Relaxed structures from a DFT study of the reaction N-H* + SiH3(NiPr2) → N-SiH3* + HNiPr2 (first ligand exchange) on GaN(10-10), with one NH2 on each top Ga and one H on each top N

They can include metastable forms, forms that only their symmetry keeps from distorting, and reference structures, such as a clean host or a free molecule. Many lattices were held, and may come from another functional. Learned potentials proposed many of the starting structures, and made any amorphous part.

A slab (6 C, 48 Ga, 53 H, 61 N and 1 Si atoms), relaxed in r2SCAN+rVV10 with the first 72 atoms held:
169
Lattice="10.8451 0 0 -4.9375 9.0948 0 0 0 32.5" pbc="T T F"
H 2.153 0.94 6
H 4.947 2.454 6.001
H 7.739 3.969 6
H -0.313 5.485 6.001
H 2.476 7.003 6
H 5.271 8.517 6.001
H 4.32 0.944 6.148
H 7.113 2.458 6.148
H -0.94 3.975 6.149
H 1.854 5.49 6.149
H 4.644 7.007 6.148
H -3.407 8.523 6.148
N 1.445 0.383 6.471
N 4.237 1.899 6.471
N 7.03 3.414 6.471
N -1.023 4.93 6.472
N 1.769 6.446 6.472
N 4.561 7.962 6.471
H 8.385 1.216 7.479
H 0.332 2.733 7.479
H 3.125 4.248 7.479
H 5.918 5.764 7.479
H -2.135 7.279 7.479
H 0.656 8.796 7.479
Ga 1.394 0.711 8.309
Ga 4.186 2.227 8.309
Ga 6.979 3.743 8.309
Ga -1.074 5.258 8.309
Ga 1.718 6.775 8.31
Ga 4.51 8.29 8.309
N 8.537 0.934 8.448
N 0.484 2.45 8.448
N 3.276 3.966 8.448
N 6.068 5.481 8.448
N -1.985 6.997 8.448
N 0.807 8.513 8.448
Ga 6.809 0.778 9.312
N 3.084 0.95 9.274
Ga -1.244 2.294 9.312
N 5.876 2.466 9.274
Ga 1.548 3.81 9.312
N 8.668 3.982 9.274
Ga 4.341 5.326 9.312
N 0.615 5.498 9.275
Ga -3.712 6.841 9.312
N 3.407 7.013 9.274
Ga -0.92 8.357 9.312
N 6.199 8.529 9.274
N 7.122 0.198 11.128
Ga 2.79 1.514 11.105
N -0.93 1.714 11.127
Ga 5.582 3.03 11.106
N 1.862 3.23 11.127
Ga 8.374 4.546 11.106
N 4.654 4.745 11.127
Ga 0.321 6.062 11.106
N -3.399 6.261 11.127
Ga 3.113 7.577 11.106
N -0.607 7.777 11.128
Ga 5.905 9.093 11.105
Ga 5.421 0.001 12.048
N 1.697 0.198 12.031
Ga 8.213 1.517 12.048
N 4.489 1.714 12.031
Ga 0.16 3.033 12.048
N 7.282 3.229 12.032
Ga 2.952 4.549 12.048
N -0.771 4.745 12.032
Ga 5.745 6.064 12.048
N 2.021 6.261 12.031
Ga -2.309 7.58 12.048
N 4.813 7.777 12.031
Ga 1.396 0.762 13.868
N 8.519 0.957 13.885
Ga 4.186 2.275 13.867
N 0.46 2.471 13.886
Ga 6.982 3.788 13.868
N 3.254 3.986 13.877
Ga -1.073 5.304 13.867
N 6.049 5.502 13.879
Ga 1.716 6.825 13.867
N -2.006 7.018 13.876
Ga 4.511 8.339 13.868
N 0.788 8.538 13.885
Ga 6.821 0.756 14.817
N 3.095 0.96 14.797
Ga 9.609 2.269 14.823
N 5.889 2.469 14.792
Ga 1.556 3.79 14.809
N -2.162 3.985 14.796
Ga 4.346 5.303 14.8
N 0.626 5.504 14.791
Ga -3.705 6.824 14.801
N 3.419 7.022 14.79
Ga -0.918 8.336 14.806
N -4.634 8.54 14.799
Ga -0.001 0.022 16.622
Ga 2.785 1.537 16.621
Ga 5.57 3.047 16.61
N 1.856 3.232 16.64
Ga -2.475 4.569 16.614
N 4.639 4.737 16.627
Ga 0.316 6.091 16.612
N 7.44 6.263 16.63
Ga 3.1 7.591 16.615
N -0.627 7.779 16.632
N 7.125 0.203 16.657
N 9.903 1.712 16.672
N 1.716 0.184 17.51
N 4.513 1.688 17.504
N 7.292 3.219 17.496
N -0.756 4.736 17.499
N 2.042 6.233 17.491
N 4.839 7.742 17.477
Ga 8.209 1.497 17.628
Ga 0.176 3.012 17.612
Ga 2.959 4.517 17.614
Ga 5.759 6.006 17.58
Ga -2.306 7.548 17.608
Ga 0.493 9.051 17.614
H 1.529 0.559 18.449
H 4.347 2.056 18.448
H 7.102 3.609 18.427
H -0.924 5.092 18.446
H 1.812 6.652 18.41
H 4.686 7.989 18.454
N 6.062 5.369 19.335
N 0.747 8.22 19.261
N 0.524 2.431 19.374
N 3.312 3.889 19.364
N -2.052 6.933 19.383
N 8.326 1.169 19.495
H -0.077 7.691 19.544
H 2.646 3.163 19.627
H 5.327 4.707 19.59
H -2.732 6.2 19.59
H -0.302 1.945 19.72
H 7.976 1.98 19.996
H 0.655 3.217 20.007
H 6.05 6.096 20.046
H 3.231 4.614 20.073
H -2.221 7.666 20.07
H 1.084 8.749 20.057
H 3.415 7.693 20.208
H 5.427 8.866 20.513
Si 3.936 9.043 20.56
H 1.844 6.297 21.085
H -0.325 5.208 21.46
H -0.061 7.617 21.699
H 8.511 0.281 21.959
H 1.025 4.173 21.971
C 1.436 6.299 22.109
C 0.484 5.101 22.192
N 0.797 7.611 22.245
H 5.635 1.091 22.694
H 3.98 0.466 22.769
H 3.174 5.243 22.821
H 3.288 7.005 22.986
C 2.612 6.15 23.062
H 0.036 4.993 23.182
C 4.937 0.514 23.304
C 0.537 8.204 23.553
H -1.37 7.249 23.956
H 2.283 6.065 24.102
H 1.504 8.298 24.062
H 4.763 1.045 24.244
C -0.417 7.427 24.467
H -0.006 6.459 24.76
H -0.624 7.991 25.382

A slab (6 C, 48 Ga, 53 H, 61 N and 1 Si atoms), relaxed in r2SCAN+rVV10 with the first 72 atoms held:
169
Lattice="10.8451 0 0 -4.9375 9.0948 0 0 0 32.5" pbc="T T F"
H 2.153 0.94 6
H 4.947 2.454 6.001
H 7.739 3.969 6
H -0.313 5.485 6.001
H 2.476 7.003 6
H 5.271 8.517 6.001
H 4.32 0.944 6.148
H 7.113 2.458 6.148
H -0.94 3.975 6.149
H 1.854 5.49 6.149
H 4.644 7.007 6.148
H -3.407 8.523 6.148
N 1.445 0.383 6.471
N 4.237 1.899 6.471
N 7.03 3.414 6.471
N -1.023 4.93 6.472
N 1.769 6.446 6.472
N 4.561 7.962 6.471
H 8.385 1.216 7.479
H 0.332 2.733 7.479
H 3.125 4.248 7.479
H 5.918 5.764 7.479
H -2.135 7.279 7.479
H 0.656 8.796 7.479
Ga 1.394 0.711 8.309
Ga 4.186 2.227 8.309
Ga 6.979 3.743 8.309
Ga -1.074 5.258 8.309
Ga 1.718 6.775 8.31
Ga 4.51 8.29 8.309
N 8.537 0.934 8.448
N 0.484 2.45 8.448
N 3.276 3.966 8.448
N 6.068 5.481 8.448
N -1.985 6.997 8.448
N 0.807 8.513 8.448
Ga 6.809 0.778 9.312
N 3.084 0.95 9.274
Ga -1.244 2.294 9.312
N 5.876 2.466 9.274
Ga 1.548 3.81 9.312
N 8.668 3.982 9.274
Ga 4.341 5.326 9.312
N 0.615 5.498 9.275
Ga -3.712 6.841 9.312
N 3.407 7.013 9.274
Ga -0.92 8.357 9.312
N 6.199 8.529 9.274
N 7.122 0.198 11.128
Ga 2.79 1.514 11.105
N -0.93 1.714 11.127
Ga 5.582 3.03 11.106
N 1.862 3.23 11.127
Ga 8.374 4.546 11.106
N 4.654 4.745 11.127
Ga 0.321 6.062 11.106
N -3.399 6.261 11.127
Ga 3.113 7.577 11.106
N -0.607 7.777 11.128
Ga 5.905 9.093 11.105
Ga 5.421 0.001 12.048
N 1.697 0.198 12.031
Ga 8.213 1.517 12.048
N 4.489 1.714 12.031
Ga 0.16 3.033 12.048
N 7.282 3.229 12.032
Ga 2.952 4.549 12.048
N -0.771 4.745 12.032
Ga 5.745 6.064 12.048
N 2.021 6.261 12.031
Ga -2.309 7.58 12.048
N 4.813 7.777 12.031
Ga 1.396 0.761 13.868
N 8.517 0.957 13.886
Ga 4.186 2.274 13.867
N 0.46 2.471 13.885
Ga 6.981 3.787 13.868
N 3.254 3.986 13.877
Ga -1.073 5.304 13.866
N 6.049 5.502 13.878
Ga 1.716 6.824 13.867
N -2.006 7.018 13.876
Ga 4.51 8.339 13.868
N 0.787 8.538 13.885
Ga 6.82 0.754 14.819
N 3.094 0.959 14.797
Ga 9.609 2.269 14.822
N 5.889 2.468 14.791
Ga 1.555 3.79 14.807
N -2.163 3.985 14.795
Ga 4.346 5.303 14.798
N 0.625 5.504 14.79
Ga 7.139 6.824 14.801
N 3.418 7.022 14.79
Ga -0.917 8.336 14.807
N -4.635 8.54 14.798
Ga -0.002 0.022 16.622
Ga 2.785 1.536 16.622
Ga 5.568 3.045 16.609
N 1.855 3.231 16.637
Ga -2.476 4.57 16.612
N 4.638 4.737 16.625
Ga 0.315 6.09 16.613
N 7.439 6.263 16.629
Ga 3.098 7.59 16.614
N -0.627 7.779 16.634
N 7.123 0.201 16.661
N 9.902 1.712 16.67
N 1.715 0.183 17.51
N 4.512 1.687 17.505
N 7.291 3.22 17.493
N -0.757 4.735 17.498
N 2.041 6.232 17.491
N 4.838 7.741 17.474
Ga 8.207 1.499 17.627
Ga 0.176 3.013 17.61
Ga 2.958 4.515 17.61
Ga 5.757 6.005 17.579
Ga -2.307 7.546 17.609
Ga 0.491 9.048 17.621
H 1.531 0.557 18.449
H 4.346 2.059 18.447
H 7.101 3.606 18.426
H -0.928 5.096 18.443
H 1.811 6.65 18.411
H 4.682 7.986 18.452
N 6.056 5.375 19.338
N 0.751 8.226 19.275
N 0.532 2.436 19.371
N 3.314 3.877 19.356
N -2.049 6.917 19.377
N 8.325 1.182 19.495
H 2.637 3.162 19.618
H 5.328 4.706 19.592
H -2.744 6.2 19.589
H -0.067 7.703 19.582
H -0.28 1.925 19.713
H 8.04 2.02 19.993
H 0.634 3.224 20.007
H 6.032 6.105 20.045
H 3.245 4.603 20.065
H -2.186 7.648 20.071
H 1.118 8.759 20.053
H 3.434 7.713 20.178
H 5.446 8.882 20.497
Si 3.953 9.057 20.55
H 1.94 6.232 20.952
H -0.152 5.142 21.637
H 1.249 4.083 21.897
H 0.181 7.552 21.915
H 8.544 0.288 21.955
C 1.705 6.199 22.028
C 0.762 5.008 22.227
N 1.116 7.511 22.312
H 3.523 5.103 22.406
H 3.687 6.853 22.628
C 3.017 6.001 22.772
H 6.03 0.974 22.859
H 4.42 0.335 23.229
H 0.477 4.874 23.273
C 5.461 0.372 23.571
C 1.099 8.059 23.665
H 2.86 5.871 23.847
H 2.144 8.143 23.989
H -0.702 7.087 24.396
H 5.471 0.869 24.544
C 0.335 7.244 24.715
H 0.788 6.266 24.884
H 0.317 7.772 25.674

A slab (6 C, 48 Ga, 53 H, 61 N and 1 Si atoms), relaxed in r2SCAN+rVV10 with the first 72 atoms held:
169
Lattice="10.8451 0 0 -4.9375 9.0948 0 0 0 32.5" pbc="T T F"
H 2.153 0.94 6
H 4.947 2.454 6.001
H 7.739 3.969 6
H -0.313 5.485 6.001
H 2.476 7.003 6
H 5.271 8.517 6.001
H 4.32 0.944 6.148
H 7.113 2.458 6.148
H -0.94 3.975 6.149
H 1.854 5.49 6.149
H 4.644 7.007 6.148
H -3.407 8.523 6.148
N 1.445 0.383 6.471
N 4.237 1.899 6.471
N 7.03 3.414 6.471
N -1.023 4.93 6.472
N 1.769 6.446 6.472
N 4.561 7.962 6.471
H 8.385 1.216 7.479
H 0.332 2.733 7.479
H 3.125 4.248 7.479
H 5.918 5.764 7.479
H -2.135 7.279 7.479
H 0.656 8.796 7.479
Ga 1.394 0.711 8.309
Ga 4.186 2.227 8.309
Ga 6.979 3.743 8.309
Ga -1.074 5.258 8.309
Ga 1.718 6.775 8.31
Ga 4.51 8.29 8.309
N 8.537 0.934 8.448
N 0.484 2.45 8.448
N 3.276 3.966 8.448
N 6.068 5.481 8.448
N -1.985 6.997 8.448
N 0.807 8.513 8.448
Ga 6.809 0.778 9.312
N 3.084 0.95 9.274
Ga -1.244 2.294 9.312
N 5.876 2.466 9.274
Ga 1.548 3.81 9.312
N 8.668 3.982 9.274
Ga 4.341 5.326 9.312
N 0.615 5.498 9.275
Ga -3.712 6.841 9.312
N 3.407 7.013 9.274
Ga -0.92 8.357 9.312
N 6.199 8.529 9.274
N 7.122 0.198 11.128
Ga 2.79 1.514 11.105
N -0.93 1.714 11.127
Ga 5.582 3.03 11.106
N 1.862 3.23 11.127
Ga 8.374 4.546 11.106
N 4.654 4.745 11.127
Ga 0.321 6.062 11.106
N -3.399 6.261 11.127
Ga 3.113 7.577 11.106
N -0.607 7.777 11.128
Ga 5.905 9.093 11.105
Ga 5.421 0.001 12.048
N 1.697 0.198 12.031
Ga 8.213 1.517 12.048
N 4.489 1.714 12.031
Ga 0.16 3.033 12.048
N 7.282 3.229 12.032
Ga 2.952 4.549 12.048
N -0.771 4.745 12.032
Ga 5.745 6.064 12.048
N 2.021 6.261 12.031
Ga -2.309 7.58 12.048
N 4.813 7.777 12.031
Ga 1.394 0.759 13.864
N 8.517 0.955 13.889
Ga 4.183 2.274 13.865
N 0.458 2.47 13.885
Ga 6.983 3.789 13.865
N 3.25 3.986 13.879
Ga -1.071 5.306 13.868
N 6.051 5.505 13.878
Ga 1.713 6.825 13.867
N -2.002 7.02 13.882
Ga 4.511 8.337 13.87
N 0.785 8.537 13.885
Ga 6.817 0.749 14.814
N 3.091 0.954 14.788
Ga 9.61 2.269 14.821
N 5.892 2.465 14.776
Ga 1.547 3.794 14.809
N -2.161 3.983 14.791
Ga 4.344 5.312 14.792
N 0.625 5.512 14.8
Ga -3.703 6.826 14.807
N 3.41 7.024 14.79
Ga -0.914 8.336 14.817
N -4.633 8.542 14.795
Ga 0.004 0.008 16.626
Ga 2.764 1.54 16.604
Ga 5.561 3.06 16.582
N 1.831 3.229 16.635
Ga -2.469 4.578 16.607
N 4.639 4.748 16.613
Ga 0.309 6.081 16.631
N -3.397 6.269 16.632
Ga 3.112 7.584 16.625
N 7.114 0.19 16.67
N 9.902 1.701 16.678
N -0.604 7.787 16.655
N 4.848 7.734 17.45
N 1.723 0.173 17.513
N 4.485 1.718 17.45
N 7.284 3.225 17.469
N -0.755 4.719 17.5
N 2.04 6.229 17.506
Ga 5.406 0.008 17.614
Ga 8.201 1.507 17.577
Ga 0.162 3.007 17.634
Ga 2.968 4.494 17.593
Ga 5.76 6.011 17.582
Ga -2.289 7.536 17.624
H 4.323 2.103 18.391
H 7.103 3.602 18.408
H -0.977 5.139 18.419
H 4.647 7.979 18.426
H 1.554 0.532 18.459
H 1.919 6.549 18.471
N 3.32 3.805 19.313
N 6.077 5.39 19.336
N -1.903 6.783 19.3
N 0.528 2.433 19.393
N 8.172 1.24 19.534
H 3.291 7.993 19.546
N 0.675 9.072 19.485
H 2.559 3.183 19.592
H 5.393 4.679 19.593
H 7.143 1.044 19.651
H -0.029 1.659 19.748
H -2.704 6.326 19.728
H 4.775 0.238 19.995
H 8.37 2.14 19.974
H 3.385 4.517 20.034
H 5.996 6.124 20.037
H -1.469 7.393 19.983
H 1.128 8.312 19.986
H 0.45 3.165 20.094
H 5.351 8.488 20.162
Si 3.955 8.955 20.608
H 3.555 6.482 20.828
H 1.148 6.229 21.125
H 9.496 0.932 21.523
H 2.049 4.82 21.715
C 3.153 6.682 21.835
C 1.845 5.882 21.897
N 2.992 8.147 21.864
H 7.779 1.757 22.323
H 6.161 1.025 22.364
H 4.407 5.095 22.627
H 5.145 6.705 22.691
C 4.207 6.156 22.813
C 7.11 1.122 22.903
H 1.339 5.951 22.858
C 2.764 8.829 23.156
H 0.816 7.991 23.616
H 3.718 8.955 23.698
H 6.919 1.627 23.854
H 3.898 6.251 23.857
C 1.795 8.106 24.091
H 2.142 7.125 24.413
H 1.661 8.716 24.989

A slab (6 C, 48 Ga, 53 H, 61 N and 1 Si atoms), relaxed in r2SCAN+rVV10 with the first 72 atoms held:
169
Lattice="10.8451 0 0 -4.9375 9.0948 0 0 0 32.5" pbc="T T F"
H 2.153 0.94 6
H 4.947 2.454 6.001
H 7.739 3.969 6
H -0.313 5.485 6.001
H 2.476 7.003 6
H 5.271 8.517 6.001
H 4.32 0.944 6.148
H 7.113 2.458 6.148
H -0.94 3.975 6.149
H 1.854 5.49 6.149
H 4.644 7.007 6.148
H -3.407 8.523 6.148
N 1.445 0.383 6.471
N 4.237 1.899 6.471
N 7.03 3.414 6.471
N -1.023 4.93 6.472
N 1.769 6.446 6.472
N 4.561 7.962 6.471
H 8.385 1.216 7.479
H 0.332 2.733 7.479
H 3.125 4.248 7.479
H 5.918 5.764 7.479
H -2.135 7.279 7.479
H 0.656 8.796 7.479
Ga 1.394 0.711 8.309
Ga 4.186 2.227 8.309
Ga 6.979 3.743 8.309
Ga -1.074 5.258 8.309
Ga 1.718 6.775 8.31
Ga 4.51 8.29 8.309
N 8.537 0.934 8.448
N 0.484 2.45 8.448
N 3.276 3.966 8.448
N 6.068 5.481 8.448
N -1.985 6.997 8.448
N 0.807 8.513 8.448
Ga 6.809 0.778 9.312
N 3.084 0.95 9.274
Ga -1.244 2.294 9.312
N 5.876 2.466 9.274
Ga 1.548 3.81 9.312
N 8.668 3.982 9.274
Ga 4.341 5.326 9.312
N 0.615 5.498 9.275
Ga -3.712 6.841 9.312
N 3.407 7.013 9.274
Ga -0.92 8.357 9.312
N 6.199 8.529 9.274
N 7.122 0.198 11.128
Ga 2.79 1.514 11.105
N -0.93 1.714 11.127
Ga 5.582 3.03 11.106
N 1.862 3.23 11.127
Ga 8.374 4.546 11.106
N 4.654 4.745 11.127
Ga 0.321 6.062 11.106
N -3.399 6.261 11.127
Ga 3.113 7.577 11.106
N -0.607 7.777 11.128
Ga 5.905 9.093 11.105
Ga 5.421 0.001 12.048
N 1.697 0.198 12.031
Ga 8.213 1.517 12.048
N 4.489 1.714 12.031
Ga 0.16 3.033 12.048
N 7.282 3.229 12.032
Ga 2.952 4.549 12.048
N -0.771 4.745 12.032
Ga 5.745 6.064 12.048
N 2.021 6.261 12.031
Ga -2.309 7.58 12.048
N 4.813 7.777 12.031
Ga 1.394 0.759 13.864
N 8.518 0.956 13.889
Ga 4.183 2.275 13.865
N 0.458 2.471 13.885
Ga 6.983 3.789 13.864
N 3.25 3.987 13.879
Ga -1.071 5.306 13.868
N 6.052 5.505 13.878
Ga 1.714 6.825 13.867
N -2.002 7.021 13.882
Ga 4.512 8.337 13.87
N 0.785 8.537 13.885
Ga 6.818 0.749 14.813
N 3.09 0.955 14.79
Ga 9.611 2.269 14.821
N 5.892 2.465 14.776
Ga 1.547 3.794 14.809
N -2.161 3.983 14.789
Ga 4.344 5.312 14.792
N 0.625 5.512 14.799
Ga -3.703 6.827 14.808
N 3.41 7.025 14.79
Ga -0.913 8.337 14.818
N -4.632 8.543 14.796
Ga 0.004 0.008 16.627
Ga 2.764 1.54 16.607
Ga 5.561 3.06 16.582
N 1.831 3.229 16.636
Ga -2.47 4.579 16.605
N 4.64 4.748 16.613
Ga 0.31 6.083 16.629
N -3.397 6.27 16.633
Ga 3.113 7.585 16.624
N 7.116 0.191 16.67
N 9.903 1.702 16.678
N -0.603 7.789 16.656
N 4.849 7.733 17.449
N 1.722 0.173 17.517
N 4.484 1.719 17.452
N 7.284 3.225 17.468
N -0.756 4.721 17.495
N 2.04 6.23 17.504
Ga 5.408 0.01 17.615
Ga 8.202 1.509 17.576
Ga 0.16 3.01 17.634
Ga 2.969 4.495 17.593
Ga 5.761 6.01 17.584
Ga -2.287 7.535 17.624
H 4.322 2.104 18.393
H 7.104 3.602 18.406
H -0.978 5.142 18.414
H 4.647 7.98 18.425
H 1.554 0.524 18.465
H 1.917 6.549 18.469
N 3.317 3.81 19.315
N 6.081 5.387 19.337
N -1.891 6.78 19.299
N 0.513 2.474 19.407
N 8.177 1.252 19.534
H 3.301 8.005 19.539
N 0.685 9.07 19.484
H 2.539 3.209 19.599
H 5.398 4.676 19.596
H 7.148 1.06 19.655
H -2.691 6.336 19.743
H -0.009 1.676 19.76
H 4.788 0.218 20.008
H 8.383 2.152 19.97
H 3.397 4.527 20.028
H 6.003 6.12 20.04
H -1.436 7.387 19.97
H 1.17 8.328 19.982
H 0.371 3.214 20.09
H 5.36 8.503 20.147
Si 3.965 8.967 20.601
H 3.542 6.493 20.814
H 1.127 6.276 21.104
H 9.513 0.938 21.517
H 2.009 4.849 21.678
C 3.139 6.694 21.819
C 1.819 5.911 21.872
N 2.998 8.161 21.855
H 7.823 1.775 22.336
H 6.195 1.065 22.359
H 4.364 5.085 22.609
H 5.128 6.682 22.683
H 1.314 5.977 22.834
C 4.181 6.147 22.799
C 7.141 1.143 22.905
C 2.775 8.84 23.149
H 0.812 8.029 23.599
H 3.729 8.949 23.695
H 3.871 6.243 23.842
H 6.95 1.641 23.86
C 1.793 8.125 24.076
H 2.123 7.137 24.391
H 1.667 8.73 24.979

A slab (6 C, 48 Ga, 53 H, 61 N and 1 Si atoms), relaxed in r2SCAN+rVV10 with the first 72 atoms held:
169
Lattice="10.8451 0 0 -4.9375 9.0948 0 0 0 32.5" pbc="T T F"
H 2.153 0.94 6
H 4.947 2.454 6.001
H 7.739 3.969 6
H -0.313 5.485 6.001
H 2.476 7.003 6
H 5.271 8.517 6.001
H 4.32 0.944 6.148
H 7.113 2.458 6.148
H -0.94 3.975 6.149
H 1.854 5.49 6.149
H 4.644 7.007 6.148
H -3.407 8.523 6.148
N 1.445 0.383 6.471
N 4.237 1.899 6.471
N 7.03 3.414 6.471
N -1.023 4.93 6.472
N 1.769 6.446 6.472
N 4.561 7.962 6.471
H 8.385 1.216 7.479
H 0.332 2.733 7.479
H 3.125 4.248 7.479
H 5.918 5.764 7.479
H -2.135 7.279 7.479
H 0.656 8.796 7.479
Ga 1.394 0.711 8.309
Ga 4.186 2.227 8.309
Ga 6.979 3.743 8.309
Ga -1.074 5.258 8.309
Ga 1.718 6.775 8.31
Ga 4.51 8.29 8.309
N 8.537 0.934 8.448
N 0.484 2.45 8.448
N 3.276 3.966 8.448
N 6.068 5.481 8.448
N -1.985 6.997 8.448
N 0.807 8.513 8.448
Ga 6.809 0.778 9.312
N 3.084 0.95 9.274
Ga -1.244 2.294 9.312
N 5.876 2.466 9.274
Ga 1.548 3.81 9.312
N 8.668 3.982 9.274
Ga 4.341 5.326 9.312
N 0.615 5.498 9.275
Ga -3.712 6.841 9.312
N 3.407 7.013 9.274
Ga -0.92 8.357 9.312
N 6.199 8.529 9.274
N 7.122 0.198 11.128
Ga 2.79 1.514 11.105
N -0.93 1.714 11.127
Ga 5.582 3.03 11.106
N 1.862 3.23 11.127
Ga 8.374 4.546 11.106
N 4.654 4.745 11.127
Ga 0.321 6.062 11.106
N -3.399 6.261 11.127
Ga 3.113 7.577 11.106
N -0.607 7.777 11.128
Ga 5.905 9.093 11.105
Ga 5.421 0.001 12.048
N 1.697 0.198 12.031
Ga 8.213 1.517 12.048
N 4.489 1.714 12.031
Ga 0.16 3.033 12.048
N 7.282 3.229 12.032
Ga 2.952 4.549 12.048
N -0.771 4.745 12.032
Ga 5.745 6.064 12.048
N 2.021 6.261 12.031
Ga -2.309 7.58 12.048
N 4.813 7.777 12.031
Ga 1.392 0.76 13.863
N 8.513 0.954 13.887
Ga 4.186 2.277 13.863
N 0.458 2.472 13.882
Ga 6.984 3.789 13.864
N 3.251 3.989 13.879
Ga -1.072 5.305 13.866
N 6.046 5.501 13.877
Ga 1.717 6.825 13.872
N -2.003 7.019 13.879
Ga 4.507 8.337 13.87
N 0.787 8.536 13.887
Ga 6.821 0.75 14.823
N 3.096 0.953 14.783
Ga 9.606 2.268 14.821
N 5.892 2.465 14.777
Ga 1.548 3.793 14.804
N -2.159 3.987 14.789
Ga 4.341 5.315 14.799
N 0.622 5.51 14.804
Ga 7.135 6.825 14.794
N 3.41 7.028 14.804
Ga -0.914 8.332 14.807
N -4.635 8.541 14.788
Ga -0.012 0.021 16.614
Ga 2.772 1.547 16.593
Ga 5.575 3.063 16.582
N 1.838 3.233 16.632
Ga -2.478 4.567 16.605
N 4.64 4.745 16.62
Ga 0.315 6.076 16.632
N 7.445 6.26 16.616
N 7.112 0.187 16.681
N 9.888 1.707 16.658
Ga 3.121 7.587 16.653
N -0.616 7.777 16.657
N 1.716 0.194 17.486
N 4.5 1.712 17.462
N 7.286 3.225 17.463
N -0.762 4.723 17.513
N 2.038 6.217 17.509
N 4.869 7.733 17.464
Ga 5.411 0.005 17.569
Ga 0.162 2.986 17.616
Ga 2.971 4.491 17.599
Ga 5.765 6.006 17.591
Ga -2.333 7.555 17.583
Ga 8.197 1.495 17.661
H 1.532 0.57 18.426
H 4.316 2.131 18.386
H 7.109 3.579 18.41
H 4.656 7.997 18.434
H -0.931 5.047 18.469
H 1.954 6.571 18.468
N 3.336 3.748 19.301
N 6.116 5.374 19.335
H 3.033 8.055 19.272
N 0.53 2.363 19.361
N -2.074 7.058 19.401
N 8.33 1.25 19.499
N 0.276 8.708 19.5
H 2.57 3.135 19.585
H 5.463 4.635 19.589
H -2.576 6.188 19.589
H -0.442 7.957 19.603
H -0.223 1.747 19.671
H 4.808 0.448 19.923
H 8.532 2.12 19.988
H 3.453 4.429 20.045
H 6 6.101 20.039
H -2.523 7.729 20.024
H 0.562 3.105 20.056
H 1.095 8.459 20.163
H 0.612 6.067 20.459
H 4.88 8.107 20.456
Si 3.582 8.933 20.514
H 3.025 6.481 20.6
H 1.475 4.767 21.298
C 1.174 5.818 21.366
N 2.194 8.152 21.439
C 2.43 6.689 21.504
H 9.015 0.666 21.719
H 7.067 1.708 21.83
H 5.363 1.214 21.867
H 0.489 5.906 22.208
C 6.316 1.174 22.409
H 3.589 5.208 22.583
C 3.293 6.256 22.692
H 4.201 6.862 22.745
H -0.255 8.053 22.725
C 1.779 8.821 22.696
H 6.171 1.707 23.352
C 0.599 8.155 23.404
H 2.629 8.848 23.397
H 2.767 6.347 23.645
H 0.833 7.172 23.811
H 0.286 8.788 24.239
